Calculations on Al4N3Sb (space group Cm) with optB88-vdW yield a calculated E_g of 0.00 eV.
Calculations on orthorhombic In1 O4 P1 (space group C222₁) with DFT (PBEsol) yield a calculated E_g of 3.18 eV. Experimentally, In1 O4 P1 (orthorhombic, Cmcm) has a band gap of 4.5 eV.